Simulation summary

When a neutral O vacancy defect in Th2MoO4(AsO4)2 (No. 15) (O-rich) is calculated with r²SCAN, the formation energy is 2.33 eV. When a neutral N vacancy defect in calcium tin nitride CaSnN2 (No. 166) (N-rich) is calculated with r²SCAN, the formation energy is 3.08 eV. When a neutral Se vacancy defect in magnesium cadmium selenide MgCdSe2 (No. 122) (Se-rich) is calculated with r²SCAN+rVV10, the formation energy is 3.46 eV. When a neutral O vacancy defect in MoSi2O7 (No. 9) (O-rich) is calculated with r²SCAN+U, the formation energy is 2.80 eV. We ran r²SCAN on a neutral N vacancy defect in MoSi2N4 (No. 194) (N-rich) and found that its formation energy is 4.40 eV. We ran r²SCAN+rVV10 on a neutral Se vacancy defect in Sr4LaAsSe4 (No. 87) (Se-rich) and found that its formation energy is 5.24 eV. When a neutral O vacancy defect in zirconium molybdenum oxide ZrMoO4 (No. 141) (O-rich) is calculated with r²SCAN+U, the formation energy is 4.23 eV. When a neutral O vacancy in Nd7ThRu8O24 (Pm) (O-rich) is calculated with r²SCAN, the formation energy is 4.27 eV. We ran r²SCAN on a neutral O vacancy defect in LiBe2BO4 (No. 31) (O-rich) and found that its formation energy is 7.53 eV. When a neutral S vacancy defect in Ca4SiS2 (No. 63) (S-rich) is calculated with r²SCAN, the formation energy is 5.09 eV. When a neutral S vacancy defect in calcium palladium sulfide CaPd3S4 (No. 223) (S-rich) is calculated with r²SCAN, the formation energy is 2.56 eV. When a neutral O vacancy defect in ruthenium tantalum oxide Ru2Ta3O10 (No. 14) (O-rich) is calculated with r²SCAN, the formation energy is 4.33 eV. We ran r²SCAN on a neutral Ga vacancy defect in vanadium tungsten gallium boride VW2Ga2B4 (No. 71) (Ga-rich) and found that its formation energy is -0.41 eV. When a neutral Cu vacancy defect in Ti-Cu-Au compound Ti3CuAu2 (No. 51) (Cu-rich) is calculated with r²SCAN, the formation energy is 1.78 eV. When a neutral Cu vacancy defect in Cs2Cu4TiMoTe4Se4 (No. 5) (Cu-rich) is calculated with r²SCAN, the formation energy is 1.24 eV. We ran r²SCAN on a neutral Al vacancy defect in Os-V-Al compound Os2VAl (No. 225) (Al-rich) and found that its formation energy is 4.02 eV.